First-principles data

We ran HSE06 on rhombohedral calcium zinc oxide (Ca2Zn3O5) [R3m, No. 160] and found that its formation energy is -1.95 eV/atom. We ran vdW-DF3-opt1 on monoclinic Ag2Ga2GeO6 [C2/m, No. 12] and found that its electron effective mass is 0.39 mₑ.